Calculated properties

Within DFT-r2SCAN, rhombohedral Co₂₄OS₃₂ [R3̄m] (without spin polarization) is found to have a ΔEf of -0.46 eV per atom.
Within DFT-r2SCAN, tetragonal Ba₂GdMoO₆ (barium gadolinium molybdenum oxide) [I4/m] is found to have a ΔEf of -3.02 eV per atom.
monoclinic Sc₅N₄ (scandium nitride) [C2/m] was studied in DFT-r2SCAN, where its ΔEf equals -1.95 eV per atom.
Within DFT-r2SCAN, monoclinic Sn₃Te₄ (tin telluride) [C2/m] is found to have a ΔEf of -0.23 eV per atom.
Within DFT-r2SCAN, hexagonal Hf-Zr compound Hf₃Zr [P6̄m2] is found to have a ΔEf of 0.00 eV per atom.
Within DFT-r2SCAN, cubic Na₃Pd₂₀P₆ (sodium palladium phosphide) [Fm3̄m] is found to have a ΔEf of -0.53 eV per atom.
Within r2SCAN+rVV10, monoclinic Sr₂BeO₃ (strontium beryllium oxide) [C2/c] is found to have a ΔEf of -2.95 eV per atom.
Within DFT-HSE06, monoclinic Cu₂ZnGeTe₂Se₂ [C2] is found to have a ΔEf of -0.39 eV per atom.